DFT results

Calculations on Cu(Y) in cubic O3Y2 (Y site, CN = 6 (O), d_avg = 2.28 Å, M = 2 μB (q = 0), 1 μB (q = -1), metastable at q = -1) with r2SCAN (remark: such values missed their lab check) yield an E(q = 0, R_eq of q = -1) − E(q = 0, R_eq of q = 0) of 1.03 eV, a mean number of phonons emitted (Huang–Rhys factor) on relaxing in charge state 0 from the charge -1 geometry of 28, an effective harmonic phonon energy of the q = 0 potential energy curve in the 0/-1 configuration coordinate diagram of 31 meV, an E(q = -1, R_eq of q = 0) − E(q = -1, R_eq of q = -1) of 1.12 eV, a mean number of phonons emitted (Huang–Rhys factor) on relaxing in charge state -1 from the charge 0 geometry of 36 and an effective harmonic phonon energy of the q = -1 potential energy curve in the 0/-1 configuration coordinate diagram of 25 meV.

With r2SCAN, we obtain for a nearest-neighbor V(Al)–C(N) pair in AlN (M_tot = 1 μ_B at q = +3, M_tot = 0 μ_B at q = +2) (remark: it has rearranged away from the named sites; the same atoms are lower as another defect; an unsure charge correction; such values missed their lab check) an E(q = +3, R_eq of q = +2) − E(q = +3, R_eq of q = +3) of 0.75 eV, a mean number of phonons emitted (Huang–Rhys factor) on relaxing in charge state +3 from the charge +2 geometry of 16, an effective harmonic phonon energy of the q = +3 potential energy curve in the +3/+2 configuration coordinate diagram of 38 meV, an E(q = +2, R_eq of q = +3) − E(q = +2, R_eq of q = +2) of 1.14 eV, a mean number of phonons emitted (Huang–Rhys factor) on relaxing in charge state +2 from the charge +3 geometry of 22 and an effective harmonic phonon energy of the q = +2 potential energy curve in the +3/+2 configuration coordinate diagram of 48 meV.

With HSE06, we obtain for a nearest-neighbor V(In)–Mg(Zn) pair in GaInO4Zn in P2/m, No. 10 (ordered cation arrangement, at the In site with 6 O nearest neighbours, mean distance 2.19 Å, net magnetization 1 μB in charge state -2 and 0 μB in charge state -3) (remark: the same atoms are lower as another defect; the pair isn't bound at some charges; such values missed their lab check) an E(q = -2, R_eq of q = -3) − E(q = -2, R_eq of q = -2) of 0.95 eV, a mean number of phonons emitted (Huang–Rhys factor) on relaxing in charge state -2 from the charge -3 geometry of 28, an effective harmonic phonon energy of the q = -2 potential energy curve in the -2/-3 configuration coordinate diagram of 29 meV, an E(q = -3, R_eq of q = -2) − E(q = -3, R_eq of q = -3) of 1.27 eV, a mean number of phonons emitted (Huang–Rhys factor) on relaxing in charge state -3 from the charge -2 geometry of 34 and an effective harmonic phonon energy of the q = -3 potential energy curve in the -2/-3 configuration coordinate diagram of 34 meV.

With r2SCAN, we obtain for Cu(Zn) in SeZn (M_tot = 1 μ_B at q = 0, M_tot = 0 μ_B at q = -1) (remark: such values missed their lab check) an E(q = 0, R_eq of q = -1) − E(q = 0, R_eq of q = 0) of 0.13 eV, a mean number of phonons emitted (Huang–Rhys factor) on relaxing in charge state 0 from the charge -1 geometry of 7.3, an effective harmonic phonon energy of the q = 0 potential energy curve in the 0/-1 configuration coordinate diagram of 13 meV, an E(q = -1, R_eq of q = 0) − E(q = -1, R_eq of q = -1) of 0.14 eV, a mean number of phonons emitted (Huang–Rhys factor) on relaxing in charge state -1 from the charge 0 geometry of 7.7 and an effective harmonic phonon energy of the q = -1 potential energy curve in the 0/-1 configuration coordinate diagram of 15 meV.

Calculations on C(i) in monoclinic O2Zr (total magnetic moment 1 μB for q = +3 and 0 μB for q = +2, metastable configuration at q = +2) with HSE06 (remark: one charge is never the lowest (negative U); such values missed their lab check) yield an E(q = +3, R_eq of q = +2) − E(q = +3, R_eq of q = +3) of 1.81 eV, a mean number of phonons emitted (Huang–Rhys factor) on relaxing in charge state +3 from the charge +2 geometry of 39, an effective harmonic phonon energy of the q = +3 potential energy curve in the +3/+2 configuration coordinate diagram of 43 meV, an E(q = +2, R_eq of q = +3) − E(q = +2, R_eq of q = +2) of 1.72 eV, a mean number of phonons emitted (Huang–Rhys factor) on relaxing in charge state +2 from the charge +3 geometry of 33 and an effective harmonic phonon energy of the q = +2 potential energy curve in the +3/+2 configuration coordinate diagram of 48 meV.

Calculations on a nearest-neighbor H(i)–C(O) pair in HfO4Zr in Pc, No. 7 (O site, 1 Hf + 2 Zr neighbours at a mean 2.11 Å, net moment 0 μB at charge +3 and 1 μB at charge +2, metastable form at charge +2) with HISS (remark: it has rearranged away from the named sites; one charge is never the lowest (negative U); such values missed their lab check) yield an E(q = +3, R_eq of q = +2) − E(q = +3, R_eq of q = +3) of 2.94 eV, a mean number of phonons emitted (Huang–Rhys factor) on relaxing in charge state +3 from the charge +2 geometry of 40, an effective harmonic phonon energy of the q = +3 potential energy curve in the +3/+2 configuration coordinate diagram of 73 meV, an E(q = +2, R_eq of q = +3) − E(q = +2, R_eq of q = +2) of 2.46 eV, a mean number of phonons emitted (Huang–Rhys factor) on relaxing in charge state +2 from the charge +3 geometry of 52 and an effective harmonic phonon energy of the q = +2 potential energy curve in the +3/+2 configuration coordinate diagram of 45 meV.

With HISS, we obtain for K(Ga) in monoclinic Ga2O3 (Ga site with O coordination number 6 and average bond distance 2.00 Å, supercell moment 1 μB for charge +1, 0 μB for charge 0) (remark: the same atoms are lower as another defect; such values missed their lab check) an E(q = +1, R_eq of q = 0) − E(q = +1, R_eq of q = +1) of 1.32 eV, a mean number of phonons emitted (Huang–Rhys factor) on relaxing in charge state +1 from the charge 0 geometry of 34, an effective harmonic phonon energy of the q = +1 potential energy curve in the +1/0 configuration coordinate diagram of 34 meV, an E(q = 0, R_eq of q = +1) − E(q = 0, R_eq of q = 0) of 1.42 eV, a mean number of phonons emitted (Huang–Rhys factor) on relaxing in charge state 0 from the charge +1 geometry of 32 and an effective harmonic phonon energy of the q = 0 potential energy curve in the +1/0 configuration coordinate diagram of 40 meV.

Calculations on O(i) in Al7InN8 in Cm, No. 8 (atomically ordered alloy) with HSE06 (remark: a lower state may be missing; this method missed its lab check on levels) yield a d_FC (electron capture, initial charge state +1) of 1.20 eV, an avg. phonon energy (e⁻ capture at q = +1) of 80 meV, a lower bound on the electron–phonon coupling strength (Huang–Rhys S) for electron capture at defect charge +1 of 15.0 and a classical CC-diagram barrier to nonradiative electron trapping by a defect of charge +1 of 1.12 eV.

Calculations on a nearest-neighbor H(i)–As(C) pair in C in Fd-3m, No. 227 (total magnetic moment 1 μB for q = +1 and 0 μB for q = 0, metastable configuration at q = +1) with DD-r²SCAN (remark: the pair isn't bound at some charges; such values missed their lab check) yield an E(q = +1, R_eq of q = 0) − E(q = +1, R_eq of q = +1) of 0.44 eV, a mean number of phonons emitted (Huang–Rhys factor) on relaxing in charge state +1 from the charge 0 geometry of 7.6, an effective harmonic phonon energy of the q = +1 potential energy curve in the +1/0 configuration coordinate diagram of 57 meV, an E(q = 0, R_eq of q = +1) − E(q = 0, R_eq of q = 0) of 0.54 eV, a mean number of phonons emitted (Huang–Rhys factor) on relaxing in charge state 0 from the charge +1 geometry of 7.1 and an effective harmonic phonon energy of the q = 0 potential energy curve in the +1/0 configuration coordinate diagram of 76 meV.

Calculations on O(i) in A-La2O3 (total magnetic moment 0 μB for q = 0 and 1 μB for q = -1, metastable configuration at q = 0) with HSE06 (remark: a lower electronic state was found; one charge is never the lowest (negative U); from an extrapolated curve; such values missed their lab check) yield an E(q = -1, R_eq of q = 0) − E(q = -1, R_eq of q = -1) of 4.21 eV.

Calculations on Ca on Si's site in diamond cubic Si in Fd-3m with DD-RSH-CAM (remark: a charge may not be stable; not converged with the cell's size; unreliable, as a larger cell changes the relaxation energy greatly) yield a reorganisation energy λ for hole capture by a centre of charge -1 of 0.20 eV and a mean phonon energy of the q → q + 1 hole-capture transition with q = -1 of 28 meV.

With HSE06, we obtain for N(O) in theta-Al2O3 (O site, CN = 4 (Al), d_avg = 1.93 Å, M = 1 μB (q = 0), 0 μB (q = -1), metastable at q = 0) (remark: such values missed their lab check) an E(q = 0, R_eq of q = -1) − E(q = 0, R_eq of q = 0) of 1.47 eV, a mean number of phonons emitted (Huang–Rhys factor) on relaxing in charge state 0 from the charge -1 geometry of 24, an effective harmonic phonon energy of the q = 0 potential energy curve in the 0/-1 configuration coordinate diagram of 53 meV, an E(q = -1, R_eq of q = 0) − E(q = -1, R_eq of q = -1) of 1.71 eV, a mean number of phonons emitted (Huang–Rhys factor) on relaxing in charge state -1 from the charge 0 geometry of 24 and an effective harmonic phonon energy of the q = -1 potential energy curve in the 0/-1 configuration coordinate diagram of 65 meV.